First-principles data

one Ti atom on free-standing monolayer 1H-MoS2 with O in place of both S atoms of one column by RPBE on r2SCAN+rVV10 geometries (remark: the same calculation in r2SCAN+rVV10 missed its lab check) => saddle-point energy for passing through, measured from the free-atom limit -0.59 eV, energy of the penetration transition state referenced to the adatom on the pristine sheet 1.49 eV
one Zr atom on free-standing graphene with a six-atom hole (one ring) whose 6 rim atoms each carry one F by rev-vdW-DF2 on r2SCAN+rVV10 geometries (remark: the same calculation in r2SCAN+rVV10 missed its lab check) => saddle-point energy for passing through, measured from the free-atom limit -2.23 eV, energy of the penetration transition state referenced to the adatom on the pristine sheet -0.08 eV
single Ni atom on free-standing graphene with a six-atom vacancy (one ring removed) whose 6 edge atoms are each terminated by one F by r2SCAN+rVV10 (remark: this method missed its lab check) => saddle-point energy for passing through, measured from the free-atom limit -0.59 eV, energy of the penetration transition state referenced to bulk Ni 4.26 eV, energy of the penetration transition state referenced to the adatom on the pristine sheet 0.60 eV
Ta/1T-PtS2 monolayer with one upper-face S monovacancy (one Ta atom, no substrate) by rev-vdW-DF2 on r2SCAN+rVV10 geometries (remark: the same calculation in r2SCAN+rVV10 missed its lab check; may not be converged) => saddle-point energy for passing through, measured from the free-atom limit -4.22 eV
one Ni atom on free-standing single-layer h-BN with one missing B atom, under 6% biaxial tensile strain by HSE06+rVV10 on r2SCAN+rVV10 geometries (remark: the same calculation in r2SCAN+rVV10 missed its lab check; the top is a crossing of two electronic states) => saddle-point energy for passing through, measured from the free-atom limit -7.56 eV, energy of the penetration transition state referenced to the adatom on the pristine sheet -6.98 eV
lone nickel atom on a free-standing one-layer 1H-MoSe2 membrane with one vacant Se column (two Se atoms missing) by RPBE on r2SCAN+rVV10 geometries (remark: the same calculation in r2SCAN+rVV10 missed its lab check; the top is a crossing of two electronic states) => saddle-point energy for passing through, measured from the free-atom limit -1.70 eV, energy of the penetration transition state referenced to the adatom on the pristine sheet 0.56 eV
Ru adatom on a free-standing GaSe monolayer containing a single top-layer Se vacancy by rev-vdW-DF2 on r2SCAN+rVV10 geometries (remark: the same calculation in r2SCAN+rVV10 missed its lab check; the highest hop lies on one face, not in the crossing) => saddle-point energy for passing through, measured from the free-atom limit -1.90 eV, energy of the penetration transition state referenced to the adatom on the pristine sheet -0.03 eV
single Ir atom on freestanding graphene containing a C monovacancy at 2% biaxial tension by r2SCAN+rVV10 (remark: this method missed its lab check; the saddle is unconfirmed) => saddle-point energy for passing through, measured from the free-atom limit -7.32 eV, energy of the penetration transition state referenced to bulk Ir 0.26 eV, energy of the penetration transition state referenced to the adatom on the pristine sheet -5.97 eV